First-principles data

crystal; system; method; remark; result
*HCOOH → *COOH + *H on CO*-precovered Ir(111), 3.9 CO* nm⁻²; 1.03 nm² cell; harmonic transition-state theory on RPBE//rev-vdW-DF2; -; log₁₀(k_−1/s⁻¹), reverse step, per site with θ = 1 for each reacting adsorbate, T = 300 °C 2.6
cyclo[C(C(CH2)(CH3))CHCHC(CH3)(O)CHCH](ads) + O(ads) → cyclo[C(C(CH)(CH3))CHCHC(CH3)(O)CHCH](ads) + OH(ads) on Ru(10-11); -; harmonic transition-state theory on rev-vdW-DF2; this method missed its lab check on barriers; log₁₀(k_−1/s⁻¹), reverse step, per site with θ = 1 for each reacting adsorbate, T = 300 °C 3.6
the reaction Si2H6* + Cl* → SiH3SiH2* + HCl* on Ru/Si-terminated CsCl-type RuSi(110) precovered with 7.2 Cl per nm²; 0.97 nm² cell; harmonic transition-state theory on rev-vdW-DF2; "this method missed its lab check on clean surfaces' barriers; an adsorbed state may be short-lived; the surface itself rearranges; an adsorbate has partly split; the barrier may be far too high, as the path may not begin at the reactant's lowest pose; the layer rearranges into a higher form than its reference, and a lower one may exist"; log₁₀(k_−1/s⁻¹), reverse step, per site with θ = 1 for each reacting adsorbate, T = 300 °C 5.1
reaction TiCpCl3* + SiCl3* → TiCpCl2* + SiCl4* on Si-terminated C49-TiSi2(021) (axes a < c < b); -; harmonic transition-state theory on RPBE//rev-vdW-DF2; "the surface itself rearranges; a lower path, on which other bonds change too, may exist"; log₁₀(k_−1/s⁻¹), reverse step, per site with θ = 1 for each reacting adsorbate, T = 300 °C -8.0
reaction SiHCl3* → SiHCl2* + Cl* on Ni/Si-terminated NiSi(111) precovered with 1.9 (Cp) per nm²; 1.54 nm² cell; harmonic transition-state theory on RPBE//rev-vdW-DF2; "the surface itself rearranges; the layer rearranges into a higher form than its reference, and a lower one may exist; a lower path, on which other bonds change too, may exist; the saddle is mainly another motion than the bond's breaking"; "log₁₀(k_−1/s⁻¹), reverse step, per site with θ = 1 for each reacting adsorbate, T = 300 °C -12.3; log10(reaction probability per collision from the gas) at 300 °C, site blocking by the layer ignored -19.0"
dissociation of SiI3N(C(CH3)(NCH3))(CH3)* into Me-amd* and SiI3* on Co/Si-terminated CoSi2(110); Me-amd: N,N'-dimethylacetamidinate; harmonic transition-state theory on r2SCAN+rVV10//rev-vdW-DF2; "the same calculation in rev-vdW-DF2 missed its lab check on barriers; the saddle is mainly another motion than the bond's breaking; further bonds break past the saddle"; "log₁₀(k_−1/s⁻¹), reverse step, per site with θ = 1 for each reacting adsorbate, T = 300 °C -11.6; log10 of the probability of reaction per surface impingement from the gas at 300 °C -2.2"
elementary step SiCl2* → SiCl* + Cl* on the Si-terminated (110) surface of Mo3Si at a preadsorbed Si coverage of 14.8 nm⁻²; 1.35 nm² cell; harmonic transition-state theory on rev-vdW-DF2; "this method missed its lab check on clean surfaces' barriers; the surface itself rearranges; the layer rearranges into a higher form than its reference, and a lower one may exist; the layer has a lower arrangement that the search missed"; log₁₀(k_−1/s⁻¹), reverse step, per site with θ = 1 for each reacting adsorbate, T = 300 °C 8.4
the reaction MoH2(Cp)* → MoH(Cp)* + H* on Mo(110); -; harmonic transition-state theory on optB88-vdW//rev-vdW-DF2; "the same calculation in rev-vdW-DF2 missed its lab check on barriers; an adsorbate's ring lies on the surface, and has nearly left its metal"; log₁₀(k_−1/s⁻¹), reverse step, per site with θ = 1 for each reacting adsorbate, T = 300 °C 9.7
the reaction H2O2* → 2 OH* on Rh(111) precovered with 6.0 Cl per nm²; 1.01 nm² cell; harmonic transition-state theory on r2SCAN+rVV10//rev-vdW-DF2; "the same calculation in rev-vdW-DF2 missed its lab check on clean surfaces' barriers; the saddle has no imaginary mode on a rigid slab; the saddle is mainly another motion than the bond's breaking; the slab's lower magnetic state isn't used"; log₁₀(k_−1/s⁻¹), reverse step, per site with θ = 1 for each reacting adsorbate, T = 300 °C -8.3
reaction PtO(MeCp)* → PtO* + (MeCp)* on Pt(111); -; harmonic transition-state theory on RPBE//rev-vdW-DF2; the barrier may be far too high, as the path may not begin at the reactant's lowest pose; log₁₀(k_−1/s⁻¹), reverse step, per site with θ = 1 for each reacting adsorbate, T = 300 °C 4.2
the reaction Al(C2H5)2I* → Al(C2H5)2* + I* on Al/Cu-terminated θ-CuAl2(101); -; harmonic transition-state theory on rev-vdW-DF2; "this method missed its lab check on barriers; no saddle was found on the path"; "log₁₀(k_−1/s⁻¹), reverse step, per site with θ = 1 for each reacting adsorbate, T = 300 °C 13.1; log10 of the probability of reaction per surface impingement from the gas at 300 °C 0.0"
the reaction Ni(CO)4* → Ni(CO)3* + CO* on Al/Ni-terminated NiAl(110) precovered with 12.8 Al per nm²; 0.94 nm² cell; harmonic transition-state theory on r2SCAN+rVV10//rev-vdW-DF2; "the same calculation in rev-vdW-DF2 missed its lab check on clean surfaces' barriers; the surface itself rearranges; the saddle has no imaginary mode on a rigid slab"; log₁₀(k_−1/s⁻¹), reverse step, per site with θ = 1 for each reacting adsorbate, T = 300 °C 4.3
fragmentation Ta(CH3O)4(NH2)(a) → Ta(CH3O)4(a) + NH2(a) on (10-11)-oriented ε-TaN with nitrogen termination; -; harmonic transition-state theory on rev-vdW-DF2; this method missed its lab check on barriers; log₁₀(k_−1/s⁻¹), reverse step, per site with θ = 1 for each reacting adsorbate, T = 300 °C -3.3
the reaction SiH2I2* → SiHI2* + H* on Co/Si-terminated CoSi(100) precovered with 2.6 acac per nm²; 1.56 nm² cell, acac: acetylacetonate; harmonic transition-state theory on r2SCAN+rVV10//rev-vdW-DF2; "the same calculation in rev-vdW-DF2 missed its lab check on clean surfaces' barriers; the slab's lower magnetic state isn't used"; "log₁₀(k_−1/s⁻¹), reverse step, per site with θ = 1 for each reacting adsorbate, T = 300 °C 9.1; log10(reaction probability per collision from the gas) at 300 °C, site blocking by the layer ignored 0.0"
SiH3Cl* → SiH3* + Cl* on I-precovered, Si-terminated TaSi2(10-12) (6.5 I/nm²); 1.53 nm² cell; harmonic transition-state theory on rev-vdW-DF2; "this method missed its lab check on clean surfaces' barriers; the surface itself rearranges; the layer rearranges into a higher form than its reference, and a lower one may exist; an adsorbed state may be short-lived; the barrier may be far too high, as the path may not begin at the reactant's lowest pose; the search may have missed a lower arrangement of the layer"; log₁₀(k_−1/s⁻¹), reverse step, per site with θ = 1 for each reacting adsorbate, T = 300 °C 6.4
reaction SiH3CH3* → SiH2CH3* + H* on Si-terminated PtSi(011) (axes b < a < c) precovered with 7.6 F per nm²; 1.58 nm² cell; harmonic transition-state theory on rev-vdW-DF2; "this method missed its lab check on clean surfaces' barriers; the surface itself rearranges; the layer rearranges into a lower form than its reference; an adsorbed state may be short-lived; the layer has a lower arrangement that the search missed; the saddle has no imaginary mode on a rigid slab; counts from the reactant's rearranged layer; the top may be too high, as its layer is in a higher form than the reactant's; may include a further rebuilding of the surface"; log₁₀(k_−1/s⁻¹), reverse step, per site with θ = 1 for each reacting adsorbate, T = 300 °C 6.0